First-principles data

| formula | symmetry | theory | remark | result |
|---|---|---|---|---|
| Y2SbTe | P4/mmm | PET-OMAD-S (machine-learned potential) | - | elastic constant C44 15.48 GPa; Poisson's ratio (Hill average) 0.291; longitudinal speed of sound in a polycrystal 4.088 km/s; transverse speed of sound in a polycrystal 2.218 km/s; elastic Debye temperature 242.2 K |
| tetragonal NaCaBN₂ | I-4m2 | PET-OMAD-S (machine-learned potential) | - | elastic constant C44 3.43 GPa; Poisson's ratio (Hill average) 0.404 |
| CdZn2S2Te | P3m1 | Stillinger-Weber (force field) | - | elastic constant C44 31.26 GPa; Poisson's ratio (Hill average) 0.301; longitudinal speed of sound in a polycrystal 5.208 km/s; transverse speed of sound in a polycrystal 2.776 km/s; elastic Debye temperature 318.2 K |
| hexagonal ordered YCl₁.₅I₁.₅ | P-6 | r2SCAN | doubtful: it relaxed to a cell whose proportions differ from the given one's by over 8% | elastic constant C44 12.37 GPa |
| Li7O2I3 | I4/mmm | PET-OMat-S (machine-learned potential) | - | elastic constant C44 5.24 GPa; Poisson's ratio (Hill average) 0.258; longitudinal speed of sound in a polycrystal 3.058 km/s; transverse speed of sound in a polycrystal 1.748 km/s; elastic Debye temperature 222.9 K |
| rhombohedral La₂AsTe | R-3m | PET-OMat-S (machine-learned potential) | - | elastic constant C44 46.23 GPa; Poisson's ratio (Hill average) 0.278; longitudinal speed of sound in a polycrystal 3.984 km/s; transverse speed of sound in a polycrystal 2.210 km/s; elastic Debye temperature 231.3 K |
| CaPtSiGe2 | I4mm | PET-OMat-S (machine-learned potential) | - | elastic constant C44 33.00 GPa; Poisson's ratio (Hill average) 0.360; longitudinal speed of sound in a polycrystal 4.258 km/s; transverse speed of sound in a polycrystal 1.993 km/s; elastic Debye temperature 248.2 K |
| rhombohedral AgAl₄Si | R-3m | PET-OMat-S (machine-learned potential) | - | elastic constant C44 21.79 GPa; Poisson's ratio (Hill average) 0.350; longitudinal speed of sound in a polycrystal 5.386 km/s; transverse speed of sound in a polycrystal 2.589 km/s; elastic Debye temperature 327.6 K |